Computed values

At the rev-vdW-DF2 level, dmap adsorbed on Ni/Si-terminated NiSi(111) precovered with 10.4 O per nm² (1.54 nm² cell, dmap: 1-dimethylamino-2-propoxide) (remark: the surface itself rearranges; the layer rearranges into a lower form than its reference; the layer has a lower arrangement that the search missed; may include a further rebuilding of the surface) shows a d_min(O–Si), adsorbate O to surface Si of 1.82 Å, a d_min(N–Si), adsorbate N to surface Si of 2.00 Å, a max. C-C bond length (adsorbate) of 1.53 Å, a d_C–O of the adsorbed species of 1.49 Å and a largest C-N bond length inside the adsorbate of 1.50 Å.